Calculated properties

According to PBEsol, Cu<sub>3</sub>V<sub>2</sub>O<sub>8</sub> (P2<sub>1</sub>/c, #14) (remark: not the ground state; doubtful: the moment doesn't fit the electron count, so bands are partly filled on this k-mesh) has a density of states within about 0.4 eV of the Fermi level of 0.277 states/eV per atom, a spin polarisation near the Fermi level of -24.50 % and a largest spin moment on one atom of 0.550 μB.

At the HSEsol level, In at the Cu position in Pt<sub>2</sub>CuAl (P4/mmm, #123) (1 in 8) shows a density of states within about 0.4 eV of the Fermi level of 0.174 states/eV per atom.